First-principles data

Q: What does DFT-PBEsol give for the (100) surface of strontium magnesium tungsten oxide Sr2MgWO6 (No. 87) (5.5-Å-thick slab)?
A: The CBM depth below vacuum is 2.16 eV.

Q: What does PBE+D3(BJ) give for a free-standing 2D crystal of BiSbSe3 (No. 160) (number of layers: 2) (remark: doubtful)?
A: The CBM depth below vacuum is 5.04 eV.

Q: What does HSE06@PBE give for the (001) surface of sodium beryllium oxide Na2Be2O3 (No. 14) (9.8-Å-thick slab)?
A: The CBM depth below vacuum is 1.40 eV.

Q: What does PW91 give for the (11-20) surface of ZnHgSSe (No. 160) (8.1-Å-thick slab)?
A: The CBM depth below vacuum is 4.49 eV.

Task: estimate the DFT-PBEsol result for the (110) surface of calcium titanium manganese oxide Ca2Ti2MnO8 (No. 12) (15.6-Å-thick slab).
Answer: CBM depth below vacuum 3.63 eV

Task: estimate the DFT-PBEsol result for the (11-20) surface of rhombohedral GeTe (8.3-Å-thick slab).
Answer: CBM depth below vacuum 4.10 eV
Measurements on GeTe (R3m) find an electron affinity of 4.2 eV (2e+20 carriers per cm³, from Al-Al2O3-GeTe junction, tunnelling).

Task: estimate the DFT-PBE result for the (11-20) surface of GaAlNAs (No. 156) (7.0-Å-thick slab).
Answer: CBM depth below vacuum 3.92 eV

Task: estimate the BLYP result for the (110) surface of YScN2 (P4/mmm) (16.5 Å film).
Answer: CBM depth below vacuum 2.85 eV